Relaxed structures from a DFT study of the reaction Cu(iPr-amd)* → Cu* + iPr-amd* on Al-terminated θ-CuAl2(001) precovered with 16.4 H per nm²

They can include metastable forms and reference structures, such as a clean host or a free molecule. Learned potentials proposed many of the starting structures, and made any amorphous part.

A slab (Al80Cu30H30), relaxed in rev-vdW-DF2 with the first 60 atoms held:
140
Lattice="13.5152 0 0 0 13.5152 0 0 0 25" pbc="T T F"
Al 2.275 0.068 6
Al 5.474 0.428 6
Al 13.447 2.275 6
Al 3.131 2.635 6
Al 7.681 2.771 6
Al 10.88 3.131 6
Al 5.338 4.978 6
Al 8.537 5.338 6
Al 13.087 5.474 6
Al 2.771 5.834 6
Al 10.744 7.681 6
Al 0.428 8.041 6
Al 4.978 8.177 6
Al 8.177 8.537 6
Al 2.635 10.384 6
Al 5.834 10.744 6
Al 10.384 10.88 6
Al 0.068 11.24 6
Al 8.041 13.087 6
Al 11.24 13.447 6
Cu 0 0 7.218
Cu 9.461 1.352 7.218
Cu 5.406 2.703 7.218
Cu 1.352 4.055 7.218
Cu 10.812 5.406 7.218
Cu 6.758 6.758 7.218
Cu 2.703 8.109 7.218
Cu 12.164 9.461 7.218
Cu 8.109 10.812 7.218
Cu 4.055 12.164 7.218
Al 3.987 0.924 8.435
Al 7.186 1.284 8.435
Al 11.736 1.419 8.435
Al 1.419 1.779 8.435
Al 9.393 3.627 8.435
Al 12.591 3.987 8.435
Al 3.627 4.122 8.435
Al 6.826 4.482 8.435
Al 1.284 6.33 8.435
Al 4.482 6.69 8.435
Al 9.033 6.826 8.435
Al 12.232 7.186 8.435
Al 6.69 9.033 8.435
Al 9.889 9.393 8.435
Al 0.924 9.529 8.435
Al 4.122 9.889 8.435
Al 12.096 11.736 8.435
Al 1.779 12.096 8.435
Al 6.33 12.232 8.435
Al 9.529 12.591 8.435
Cu 0 0 9.653
Cu 9.461 1.352 9.653
Cu 5.406 2.703 9.653
Cu 1.352 4.055 9.653
Cu 10.812 5.406 9.653
Cu 6.758 6.758 9.653
Cu 2.703 8.109 9.653
Cu 12.164 9.461 9.653
Cu 8.109 10.812 9.653
Cu 4.055 12.164 9.653
Al 2.629 10.402 10.693
Al 0.132 11.231 10.684
Al 11.248 0.023 10.848
Al 5.553 0.466 10.819
Al 10.922 3.065 10.772
Al 13.139 5.537 10.763
Al 10.629 7.725 10.769
Al 0.452 8.005 10.785
Al 10.376 10.852 10.839
Al 13.497 2.233 10.856
Al 7.676 2.779 10.874
Al 3.236 2.94 10.909
Al 5.373 4.993 10.887
Al 8.495 5.378 10.852
Al 2.774 5.843 10.887
Al 4.918 7.915 10.896
Al 8.141 8.528 10.906
Al 8.097 13.098 10.892
Al 2.233 13.406 10.879
Al 6.013 11.19 10.991
H 2.736 1.4 11.439
H 5.428 9.557 11.475
Cu 5.444 2.769 12.145
Cu 10.809 5.399 12.087
Cu 2.746 8.083 12.148
Cu 12.227 9.502 12.098
Cu 8.258 10.766 12.12
Cu 4.064 12.225 12.139
Cu 0.085 13.498 12.138
Cu 9.434 1.316 12.15
Cu 1.371 4.084 12.168
Cu 6.763 6.78 12.178
Al 12.558 3.847 12.806
Al 12.33 7.171 12.848
Al 1.089 9.691 12.829
Al 4.197 9.919 12.854
Al 11.864 11.861 12.851
Al 9.307 3.629 13.039
H 6.958 10.826 13.038
Al 4.186 0.999 13.157
Al 9.987 9.287 13.343
Al 7.201 1.504 13.389
Al 6.508 4.645 13.45
Al 1.565 6.26 13.431
Al 8.975 6.821 13.422
Al 1.064 1.931 13.49
Al 3.517 3.835 13.529
H 10.185 5.254 13.529
H 3.994 5.45 13.51
Al 7.078 8.942 13.495
H 12.643 10.262 13.455
Al 1.989 12.458 13.483
Al 9.198 12.632 13.466
H 6.846 13.314 13.512
Al 4.635 7.021 13.561
H 13.097 12.964 13.554
H 2.666 1.315 13.739
H 5.404 9.426 13.898
H 12.202 2.687 13.968
H 8.034 4.104 13.987
H 13.443 6.796 14.03
H 1.371 10.846 13.988
H 10.809 12.206 14.061
Al 5.519 12.433 14.101
Al 10.76 1.708 14.162
H 10.011 3.193 14.605
H 4.85 0.463 14.657
H 10.391 9.892 14.781
H 7.442 1.903 14.923
H 5.881 4.817 14.917
H 2.068 6.104 14.946
H 8.823 6.27 14.93
H 0.635 1.949 15.024
H 3.386 3.309 15.03
H 7.602 8.902 15.005
H 8.665 12.738 14.97
H 2.12 12.865 15.023
H 4.719 7.47 15.085
H 11.124 0.846 15.441
H 5.726 11.542 15.394
